Calculated properties

Within GGA-PBEsol, a (010)-oriented surface of Co-Ag-Cu compound Co2AgCu (space group #8) (thickness t = 3.9 Å) is found to have a vacuum work function of 4.45 eV.

Within r²SCAN, the (110) surface of thortveitite-type Mg2As2O7 (space group C2/m) (15.5 Å film) (remark: doubtful: the cells may differ in a second way, such as a distortion that only some of them made, so their differences needn't come from the stated change) is found to have an electron affinity χ of 4.26 eV.